Simulation summary

Compound  Space group  Case  Theory  Remark  Result
CaLa2HfO6  P21/c  -  PBE  -  formation enthalpy -3.40 eV/atom
ordered W0.5Mo0.5S1.5Se0.5  P3m1  biaxially strained by +1.6% in the (0001) plane, cell otherwise fixed  PBEsol0  -  calculated energy gap 1.50 eV
Si2CGe  P63mc  -  PBE+D3(BJ)  -  atomic volume 15.1 Å3/atom
ordered PtGe0.5Si0.5  Pmc21  (001) biaxial strain, ε = -1%  PBEsol  -  atomic volume 15.4 Å3/atom
Cs2BaSi4  Ima2  -  PBE  -  atomic volume 36.0 Å3/atom
ordered Sc0.5In0.5N  P4/mmm  uniaxial [001] strain of +2%  SevenNet-0 (machine-learned potential)  -  lowest zone-centre optic mode frequency (negative when imaginary) 153.4 cm⁻¹
Pb2CdS2Se  P3m1  -  GW (G0W0@PBE)  -  calculated energy gap 1.14 eV
TaVCo4  F-43m  uniaxial [001] strain of -1.2%  PBEsol  -  crystallographic density D_x 11.20 g/cm3; mean NN distance 2.421 Å; shortest V–neighbor distance in the first coordination shell 2.679 Å; largest V–ligand distance in the first coordination shell 2.824 Å; mean lateral strain ε_lat 0.393 %
ordered W0.5Mo0.5O2  Cm  under an applied pressure of 3 GPa  PBE+D3(BJ)  -  lowest zone-centre optic mode frequency (negative when imaginary) 191.5 cm⁻¹; one-third of the trace of the high-frequency dielectric tensor 9.710; mean long-wavelength refractive index 3.116
GeSiO4  I41md  -  r2SCAN  -  reciprocal of the direction-averaged inverse hole effective mass 1.323 m_0
zincblende GaAs  F-43m  (110) biaxial strain, ε = +1%  PBEsol  -  strain energy per atom 1.934 meV atom⁻¹; avg. in-plane stress (+ = tension) 1.476 GPa
Cd5S2SeTe2  I-4m2  +2.4% uniaxial strain along [001], other dimensions held  PBE+D3(BJ)  -  calculated minimum vertical band gap 0.295 eV
hexagonal InGaO3  P63/mmc  uniaxial [0001] strain of +0.5%  PBEsol  -  mean lateral strain ε_lat -0.153 %
GaBN2  P3m1  -  r2SCAN+rVV10  -  atomic volume 12.7 Å3/atom
GeSi2  P3m1  -  PBEsol  -  calculated minimum vertical band gap 1.160 eV
ordered In0.75Al0.25S  I-42m  -  PET-OMat-S (machine-learned potential)  -  formation enthalpy -0.63 eV/atom
InBNSb  Cm  -  rVV10  doubtful  density of states N(E) averaged over approximately E_F ± 0.2 eV 0.181 states/eV per atom
pyrophanite (MnTiO3)  R-3  +2% uniaxial strain along [0001]  PBE+U  doubtful  average electron effective mass 3.13 m_0
Na3BN2  P21/c  -  AM05  -  calculated minimum vertical band gap 1.969 eV
In4GaAl3N8  P3m1  -  HSE06@PBE  -  calculated energy gap 1.56 eV
Zr4MgGeC2  P-6m2  -  PET-MAD-S 1.6 (machine-learned potential)  -  lowest zone-centre optic mode frequency (negative when imaginary) 64.77 cm⁻¹
ordered Sn0.75Si0.25O2  R-3  (0001) biaxial strain, ε = -0.5%  PBEsol  -  calculated minimum vertical band gap 1.428 eV
BeZn2  Amm2  -  TPSS  doubtful: it includes the strain energy of another functional's geometry  formation enthalpy 0.15 eV/atom
Ga2AlP2Sb  P3m1  at the lattice parameters of Ga2AlAs2Sb  PBEsol  -  incompressibility 49 GPa
MnFe5Ni6  P4/mmm  (001) biaxial strain, ε = -2%  PBE  -  density of states N(E) averaged over approximately E_F ± 0.4 eV 0.868 states/eV per atom; spin polarization near the Fermi level -6.57 %; largest atomic spin magnetic moment 2.560 Bohr magnetons
ordered In0.25Al0.75As  P2/m  under an applied pressure of 7.5 GPa  r2SCAN  -  density of states N(E) averaged over approximately E_F ± 0.2 eV 0.197 states/eV per atom
Ni2CuSn  F-43m  -  r2SCAN+rVV10  -  density of states N(E) averaged over approximately E_F ± 0.2 eV 0.534 states/eV per atom; average band velocity magnitude at E_F 6.428 10⁵ m/s
Bi6SSe4Te4  -  isolated sheet  PBEsol  doubtful  electron affinity χ 4.87 eV
SrLuCuS3  Cmcm  -  PBEsol  -  formation enthalpy -1.73 eV/atom
Ca3Cu2FeO6  P4/mmm  (001) biaxial strain, ε = +0.5%  PBEsol  -  atomic volume 11.7 Å3/atom
TiMoN2  P-6m2  -  PBE  doubtful: it includes the strain energy of another functional's geometry  formation enthalpy -0.99 eV/atom
Ta3Se2  Aem2  -  MACE-MPA-0 (machine-learned potential)  without LO-TO splitting  maximum zone-center phonon frequency (no LO-TO splitting) 222 cm⁻¹